[PBEsol] NbNi6Si (P-6m2): incompressibility = 234 GPa
[LDA] GeBi2Se4 (R3m): incompressibility = 40 GPa
[PET-MAD-S 1.6 (machine-learned potential)] Zn2HgSe2Te (Cm): incompressibility = 50 GPa
[r2SCAN] AcLu3O6 (Cm): incompressibility = 145 GPa